Computed values

compound; space group; theory; calculated energy gap [eV]
Ba2Mn2O5; C2; HSE06; 2.65
VNbS3; P-3; r2SCAN+rVV10; 0.00